Calculated properties

Compound, Space group, Case, Theory, Result
Cu3AsSe4, No. 215, "Sb dopant on a Se site, 1 of 16 replaced", r2SCAN+D3(BJ)-ATM, density of states within about 0.4 eV of the Fermi level 0.451 states/eV per atom
Pt3IrCa2Si4, No. 115, "neutral Si-site vacancy (site 2 of 3), supercell size: 30 atoms", PBEsol, density of states within about 0.4 eV of the Fermi level 0.407 states/eV per atom
Ti2ZrN, No. 65, -, r2SCAN, density of states within about 0.4 eV of the Fermi level 0.551 states/eV per atom
GaCoRuMn, No. 216, -, r2SCAN, density of states within about 0.4 eV of the Fermi level 0.822 states/eV per atom; spin polarisation near the Fermi level 57.48 %; largest spin moment on one atom 3.039 μB